{"formula": "Zn2Ca3Li2P4", "sg": "C2/m, monoclinic", "xc": "BSE on r2SCAN", "linear dichroism in P K-edge XAS [Mb]": 0.22, "BSE depth of the lowest-energy P K-edge XAS peak below the CBM [eV]": -1.5}
{"formula": "Zn3P2O8", "sg": "C2/c, monoclinic", "xc": "BSE on r2SCAN", "linear dichroism in P K-edge XAS [Mb]": 0.33, "BSE depth of the lowest-energy P K-edge XAS peak below the CBM [eV]": -0.7}
{"formula": "cubic Na3PSe4", "sg": "I-43m, cubic", "xc": "BSE on r2SCAN", "linear dichroism in P K-edge XAS [Mb]": 0.00, "BSE depth of the lowest-energy P K-edge XAS peak below the CBM [eV]": 0.3}
{"formula": "HgPdP2O7", "sg": "C2/c", "xc": "BSE on r2SCAN", "linear dichroism in P K-edge XAS [Mb]": 0.58, "BSE depth of the lowest-energy P K-edge XAS peak below the CBM [eV]": -2.6}
{"formula": "alpha-BaZrP2O8", "sg": "C2/m, monoclinic", "xc": "BSE on r2SCAN", "linear dichroism in P K-edge XAS [Mb]": 0.40, "BSE depth of the lowest-energy P K-edge XAS peak below the CBM [eV]": 1.4}
{"formula": "CdSiP2", "sg": "I-42d, tetragonal", "xc": "BSE on r2SCAN", "linear dichroism in P K-edge XAS [Mb]": 0.09, "BSE depth of the lowest-energy P K-edge XAS peak below the CBM [eV]": -0.6}
{"formula": "Li3Bi5P6O24", "sg": "P1, triclinic", "xc": "BSE on r2SCAN", "linear dichroism in P K-edge XAS [Mb]": 0.81, "BSE depth of the lowest-energy P K-edge XAS peak below the CBM [eV]": 0.9}
{"formula": "Ga4As3P", "sg": "P-43m", "xc": "BSE on r2SCAN", "linear dichroism in P K-edge XAS [Mb]": 0.00, "BSE depth of the lowest-energy P K-edge XAS peak below the CBM [eV]": -1.0}
{"formula": "PbKPS4", "sg": "Pnma, orthorhombic", "xc": "BSE on r2SCAN", "linear dichroism in P K-edge XAS [Mb]": 0.26, "BSE depth of the lowest-energy P K-edge XAS peak below the CBM [eV]": 0.7}
{"formula": "zinc-blende AlP", "sg": "F-43m", "xc": "BSE on r2SCAN", "linear dichroism in P K-edge XAS [Mb]": 0.00, "BSE depth of the lowest-energy P K-edge XAS peak below the CBM [eV]": -2.1}
{"formula": "LaZn2PN4", "sg": "I-42m", "xc": "BSE on r2SCAN", "linear dichroism in P K-edge XAS [Mb]": 0.10, "BSE depth of the lowest-energy P K-edge XAS peak below the CBM [eV]": -1.3}